DFT (PBE) predicts that FeRu3Zn2Pb2 (#107) has a formation energy per atom of 0.39 eV atom⁻¹. PBEsol+D3(BJ) gives ordered In0.4Ga0.4Al0.2As (#5) (remark: doubtful: it includes the strain energy of another functional's geometry) a formation energy per atom of -0.22 eV atom⁻¹.